{"compound": "the aqueous conversion of [Ca(NH2OH)(OH)(H2O)6]⁺ (dodecahedral, singlet, ligand bound by 1 amine N, protonated at O on N) to [Ca(NH2OH)(OH)(H2O)4]⁺ (octahedral, singlet, ligand bound by 1 amine N, protonated at O on N)", "system": "balanced by liquid water; ligand, in any protonation state: hydroxylamine", "method": "LC-ωPBE-D3(BJ)/SMD//B3LYP-D4 with no outer waters", "remark": "not checked against measurements", "standard Gibbs energy change at 25 °C [kJ/mol]": -18.6}
{"compound": "amorphous multicomponent oxide with In, Ga and Zn cations in a mole ratio of 1:1:4", "system": "O atom (of a hydroxyl; neighbours Zn at 2.05 Å (which has 4 O), Zn at 2.12 Å (5 O), Zn at 2.13 Å (5 O); H at 0.965 Å; 0.97 Å from the defect) at interstitial H (charge -1; as a hydroxyl; nearest metals Zn at 2.5 Å, Zn at 2.5 Å, In at 2.7 Å, Zn at 2.7 Å and Zn at 2.8 Å)", "method": "r2SCAN ΔSCF", "remark": "a learned potential made the glass; metals trap two of the electrons, and in HSE06 such forms are almost never as stable as charge +1; includes a lasting rearrangement of the glass; without the cell's charged background, about 0.2 eV higher per unit of positive charge", "core-level O 1s binding-energy shift (relative to its element's mean in the defect-free film) [eV]": 1.13}
{"compound": "the transition state of the gas-phase oxidative addition Mo(EtCp)2 + CH4 → MoH(EtCp)2(CH3)", "system": "singlet path", "method": "ωB97X-D3(BJ)", "magnitude of the imaginary frequency [cm-1]": 843, "total Hirshfeld charge on the first reactant's atoms [e]": 0.07}
{"compound": "WS₂ in monolayer form", "system": "etch step O3(g) → O (on 1 S) + O2 (near the surface, with no covalent bond to it) (O3 breaking its O-O bond), in-plane supercell area: 1.39 nm2", "method": "r2SCAN+rVV10", "remark": "not checked against measurements; its electronic state is in doubt", "reaction energy (from the separated reactants to the product) [eV]": -2.34}
{"compound": "amorphous oxide of In and Zn in the atomic ratio 1:2", "system": "Zn atom (bonded to 4 O at 1.96 to 1.99 Å), defect-free, melt-quenched sample 4", "method": "r2SCAN", "remark": "such values missed their lab check; a learned potential made the glass", "quadrupole coupling C_Q of ⁶⁷Zn [MHz]": -10.2, "field-gradient asymmetry η": 0.87}
{"compound": "monoclinic Ga₂O₃", "system": "iron-zinc pair (FeGa–ZnGa), charge 0, spin 2, on the Ga site with 4 O at a mean 1.84 Å and the Ga site with 6 O at a mean 2.00 Å, about C1 symmetry, nucleus: O with 2 Ga at 1.85 to 1.86 Å and 1 Fe at 1.92 Å, 1.92 Å from the atom with the most spin", "method": "DD-PBE0 on HSE06 geometries", "isotropic ¹⁷O hyperfine coupling a [MHz]": -13.4, "axial ¹⁷O hyperfine coupling b (A∥ = a + 2b) [MHz]": 1.49, "quadrupole coupling eQVzz/h of ¹⁷O [MHz]": 6.58, "net spin on the atom (in its Voronoi cell) [electrons]": 0.069}
{"compound": "Sr-substituted polar orthorhombic Hf₀.₅Zr₀.₅O₂ with Sr on 3.12% of cation sites and 1.56% of the O sites vacant to compensate it", "system": "(111) film, 0% biaxial strain, Zr₁₆Hf₁₅SrO₆₃ SQS cell, homogeneous polarization switching via the tetragonal phase", "method": "r2SCAN+rVV10", "remark": "this method missed its lab check; real films switch at far lower fields", "intrinsic coercive field from the path's steepest slope (forward) [MV/cm]": 10.9, "intrinsic coercive field from the path's steepest slope (backward) [MV/cm]": 8.4}
{"compound": "amorphous oxide of In and Ga in the atomic ratio 1:2", "system": "O atom (bonded to 3 Ga at 1.81 to 1.99 Å), defect-free, melt-quenched sample 6", "method": "HSE06 on r2SCAN geometries", "remark": "such values missed their lab check; a learned potential made the glass", "quadrupole coupling C_Q of ¹⁷O [MHz]": 3.28}
{"compound": "antipolar orthorhombic Pbca HfO₂ with 3.12% uncompensated O vacancies on the O sites", "system": "lattice-matched to the (111) plane of the polar phase at 0% biaxial strain, in its own lowest-energy orientation, Hf₃₂O₆₂ supercell", "method": "r2SCAN+rVV10", "volume per cation site [Å³]": 32.82, "mean in-plane stress (positive if tensile) [GPa]": 0.8}
{"compound": "H/Ge(001)-(2×1), H-covered everywhere but the reaction site", "system": "reaction SiH2Cl2(g) → SiH2Cl* + Cl* (dissociative adsorption; SiH2Cl goes to the Ge atom and Cl to the B atom) at the two atoms of one dimer (bare Ge and bare B), 2.56 nm² simulation cell", "method": "r2SCAN+rVV10", "zero-point correction to the activation barrier (from the adsorbed state) [eV]": -0.03, "zero-point correction to the transition-state energy (relative to the separated reactants) [eV]": -0.02, "zero-point correction to the adsorption energy before reaction [eV]": 0.01}
{"compound": "the reaction (CH3)2NNH2* → CH3N(CH2)NH2* + H* on Ru(0001) precovered with 3.1 Me-amd per nm²", "system": "1.59 nm² cell, Me-amd: N,N'-dimethylacetamidinate", "method": "harmonic transition-state theory on optB88-vdW//rev-vdW-DF2", "remark": "the same calculation in rev-vdW-DF2 missed its lab check on clean surfaces' barriers; any barrier to entering the layer is left out; may be too fast, as any rise to the separated fragments isn't counted", "log10 of the reaction probability per collision from the gas (300 °C, if the layer doesn't block it)": -6.5}
{"compound": "cubic diamond (C)", "system": "silicon–vacancy pair (SiC–VC), charge +1, spin 1/2, about C2h symmetry, nucleus: C with 4 C at 1.53 to 1.54 Å, 4.44 Å from the atom with the most spin, mean of 4 alike", "method": "HSE06", "principal ¹³C hyperfine value (smallest in size) [MHz]": 2.15, "principal ¹³C hyperfine value (middle in size) [MHz]": 2.30, "principal ¹³C hyperfine value (largest in size) [MHz]": 4.81, "core-polarization part of the isotropic ¹³C hyperfine coupling [MHz]": -0.78}
{"compound": "O adsorbed at the Ni termination of δ-Ni₂Si(100) (b < a < c axis convention) in the presence of 13.4 pre-adsorbed Si per nm²", "system": "periodic surface cell of 1.05 square nanometres", "method": "rev-vdW-DF2", "shortest bond from adsorbate O to surface Si [Å]": 1.66}
{"compound": "indium phosphide (InP)", "system": "oxygen-oxygen pair (OP–OP), charge +1, spin 1/2, about Cs symmetry, nucleus: O with 4 In at 2.27 to 2.43 Å, part of the defect, 2.43 Å from the atom with the most spin", "method": "PBEsol on HSE06 geometries", "remark": "this charge is never the stable one", "isotropic ¹⁷O hyperfine coupling a [MHz]": -101, "axial ¹⁷O hyperfine coupling b (A∥ = a + 2b) [MHz]": -7.76, "quadrupole coupling eQVzz/h of ¹⁷O [MHz]": 1.32, "net spin on the atom (in its Voronoi cell) [electrons]": 0.082}
{"compound": "amorphous multicomponent oxide with In, Ga and Zn cations in a mole ratio of 1:3:6", "system": "Zn atom (bonded to 4 O; 3.61 Å from the defect) at an O vacancy holding one H (charge +1; as H on metal; the missing O was bonded to 1 Ga and 3 Zn; nearest metals Zn at 1.6 Å, Ga at 2.3 Å, Zn at 2.5 Å, Ga at 3.0 Å and Zn at 3.2 Å)", "method": "HSE06 on r2SCAN geometries", "remark": "such values missed their lab check; a learned potential made the glass; the sign means little, as η is near 1", "quadrupole coupling C_Q of ⁶⁷Zn [MHz]": 15.3}
{"compound": "the reactant complex of the gas-phase ligand exchange SiHCl2CH3 + Al(CH3)3 → SiHCl(CH3)2 + Al(CH3)2Cl", "system": "singlet", "method": "PBE0-D3(BJ)//ωB97X-D3(BJ)", "remark": "not checked against measurements", "enthalpy at 298 K relative to the separated reactants [kJ/mol]": -27.8}
{"compound": "isolated Al adatom at an Ni-alloyed B-type step edge on Al(111) (Ni in alternate edge sites)", "method": "transition-state theory on r2SCAN+rVV10", "remark": "this method missed its lab check on barriers; the adatom is metastable, as it's lower once it enters or rearranges the surface; the clean slab's structure differs between functionals; the added element's arrangement is assumed", "rate per path of hopping along the step's foot (25 °C) [s⁻¹]": 19, "rate per path of hopping along the step's foot (100 °C) [s⁻¹]": 3600, "rate per path of hopping along the step's foot (250 °C) [s⁻¹]": 1.5e+06, "rate per path of hopping along the step's foot (400 °C) [s⁻¹]": 4.1e+07}
{"compound": "amorphous oxide of In and Ga in the atomic ratio 1:5", "system": "O atom (bonded to 3 Ga at 1.88 to 1.91 Å), defect-free, melt-quenched sample 3", "method": "HSE06 on r2SCAN geometries", "remark": "such values missed their lab check; a learned potential made the glass", "quadrupole coupling C_Q of ¹⁷O [MHz]": 7.66}
{"compound": "theta-Al2O3", "space_group": "C2/m", "system": "Hf on Al's site next to Mg on Al's site, charge -1, spin 1/2, on the Al site with 6 O at a mean 1.93 Å and the Al site with 6 O at a mean 1.93 Å, about C1 symmetry, nucleus: Mg with 6 O at 1.97 to 2.19 Å, part of the defect, 3.15 Å from the atom with the most spin", "method": "PBEsol on HSE06 geometries", "remark": "the isotropic part lacks core polarization", "isotropic ²⁵Mg hyperfine coupling a [MHz]": -0.01, "axial ²⁵Mg hyperfine coupling b (A∥ = a + 2b) [MHz]": -0.07}
{"compound": "cleavage of the Si–O bond by aqueous H₂F₃⁻ in the Si(OH)F₂-OSi(OH)₃ cluster model of SiO₂", "system": "3 additional explicit water molecules, 1 M etchant, associative mechanism", "method": "B3LYP-D4/C-PCM", "remark": "this method missed its lab check", "Gibbs energy rise at 25 °C (between the two points that set ωB97M-V's barrier) [kJ/mol]": 30.9}
{"compound": "3C-SiC", "system": "iron substituting for silicon (FeSi), 3C polytype, charge -1, spin 5/2, about Td symmetry, nucleus: C with 3 Si at 1.85 Å and 1 Fe at 2.00 Å, 2.0 Å from the atom with the most spin, mean of 4 alike", "method": "HSE06", "principal ¹³C hyperfine value (smallest in size) [MHz]": 0.59, "principal ¹³C hyperfine value (middle in size) [MHz]": 0.59, "principal ¹³C hyperfine value (largest in size) [MHz]": 8.95, "core-polarization part of the isotropic ¹³C hyperfine coupling [MHz]": -2.67}
{"compound": "THF⁺/MoO₂Cl₂⁻ ion-pair formation from gas-phase MoO₂Cl₂(thf) by electron impact, e⁻ + MoO₂Cl₂(thf) → MoO₂Cl₂⁻ + THF⁺ + e⁻", "system": "thf: tetrahydrofuran", "method": "r2SCAN-D4//ωB97X-D3(BJ)", "remark": "not checked against measurements", "thermochemical threshold energy at 0 K [eV]": 7.04}
{"compound": "amorphous oxide of Ga and Zn in the atomic ratio 5:1", "system": "O atom (bonded to 2 Ga and 1 Zn; 3.76 Å from the defect) at an O vacancy holding one H (charge +1; as H on metal; the missing O was bonded to 2 Ga and 1 Zn; nearest metals Ga at 1.6 Å, Zn at 2.3 Å, Ga at 2.8 Å, Ga at 2.8 Å and Ga at 3.2 Å)", "method": "r2SCAN", "remark": "such values missed their lab check; a learned potential made the glass", "quadrupole coupling C_Q of ¹⁷O [MHz]": 4.70, "field-gradient asymmetry η": 0.21}
{"compound": "rock-salt MgO with 2 Nb for Mg and 6 Li for Mg in 16 formula units", "system": "lowest arrangement found, stress-free, space group Fmmm, pseudocubic axes a ≤ b ≤ c", "method": "PBEsol on r2SCAN+rVV10 geometries", "remark": "not checked against measurements", "mean Born effective charge of Nb along a [e]": 5.23, "mean Born effective charge of Nb along b [e]": 4.91, "mean Born effective charge of Nb along c [e]": 4.91, "mean Born effective charge of O along a [e]": -2.08, "mean Born effective charge of O along b [e]": -2.06, "mean Born effective charge of O along c [e]": -2.06}
{"compound": "NiSi2", "space_group": "Fm-3m", "system": "Re on Si's site", "method": "RPBE on r2SCAN geometries", "remark": "not checked against measurements", "solution energy (against bulk Re and bulk Si) [eV]": 1.44}
{"compound": "bare, unpassivated (100) TiN", "system": "C atom (bonded to 3 H and C; one of 2 alike) of intact adsorbed acetylacetone (enol), 0.86 nm⁻² coverage", "method": "r2SCAN ΔSCF on r2SCAN+rVV10 geometries", "remark": "not checked against measurements; the hole is probably overscreened in this small cell", "core-level C 1s binding-energy shift (relative to C bonded to 3 H and C in gaseous Hacac, a mean over 2 such atoms, after adding the adsorbate-free surface's work function) [eV]": -3.00, "final-state (screening) part of the C 1s shift (relative to C bonded to 3 H and C in gaseous Hacac, a mean over 2 such atoms, after adding the adsorbate-free surface's work function) [eV]": -2.00}
{"compound": "fluorinated monoclinic HfO₂(001) surface with 7.6 bridging F atoms per nm²", "system": "F atom (in ClF2; bonded to Cl; F-Cl 1.71 Å) of reacted ClF3 (split into ClF2 (on O) and F (on Hf)), 0.95 nm⁻² coverage", "method": "PBEsol ΔSCF on r2SCAN+rVV10 geometries", "remark": "not checked against measurements; one of several forms of this termination; the surface is metastable, as it has a lower form; other products may be lower", "core-level F 1s binding-energy shift (relative to F bonded to Cl in gaseous ClF3, a mean over 3 such atoms) [eV]": -2.75}
{"compound": "Pt(CO)/PtSi(011) (b < a < c setting, Si-terminated) with 5.1 Cl/nm² preadsorbed", "system": "periodic surface cell of 1.58 square nanometres", "method": "rev-vdW-DF2", "remark": "the surface itself rearranges", "shortest bond from adsorbate Pt to surface Si [Å]": 2.34, "shortest bond from adsorbate Pt to surface Pt [Å]": 2.82, "Pt-C bond length within the adsorbate [Å]": 1.89, "C-O bond length within the adsorbate [Å]": 1.15}
{"compound": "aluminum nitride (AlN)", "system": "calcium-germanium pair (CaAl–GeAl), charge -1, spin 1/2, about C1 symmetry, nucleus: Ge with 4 N at 1.88 to 2.01 Å, part of the defect and with the most spin", "method": "DD-PBE0 on HSE06 geometries", "remark": "this charge is never the stable one; the isotropic part lacks core polarization", "isotropic ⁷³Ge hyperfine coupling a [MHz]": -479, "axial ⁷³Ge hyperfine coupling b (A∥ = a + 2b) [MHz]": -10.1}
{"compound": "silicon (001)-2x1 passivated with chlorine except at the sites involved", "system": "reaction GeH3SiH3(g) → GeH3* + SiH3* (dissociative adsorption) at the two atoms of one dimer (bare Si and bare Si), computational cell spanning 2.36 nm^2", "method": "RPBE//r2SCAN+rVV10", "remark": "r2SCAN+rVV10 missed its lab check on barriers; a lower path may exist", "activation barrier (from the adsorbed state) [eV]": 1.28, "transition-state energy (relative to the separated reactants) [eV]": 1.19, "reverse barrier [eV]": 2.66}
{"compound": "bare, unpassivated (110) GaAs", "system": "N atom (in C2H6N; bonded to 2 C, and to Ga of the surface) of the adsorbed product of the step Ti(NMe2)4 → Ti(NMe2)3* + NMe2*, 0.74 nm⁻² coverage", "method": "r2SCAN ΔSCF on r2SCAN+rVV10 geometries", "remark": "its lab check passed, but had no case like this; the product may have lower forms", "core-level N 1s binding energy (from the vacuum level of the adsorbate-free surface, calibrated to one measured line) [eV]": 402.25}
{"compound": "Ta2AlC", "space_group": "P63/mmc", "system": "In migration by the vacancy mechanism, on Al's site, paired with a vacancy of Al", "method": "optB86b-vdW on r2SCAN geometries", "remark": "the same calculation in r2SCAN missed its lab check", "activation energy of diffusion at a fixed vacancy concentration [eV]": 0.54}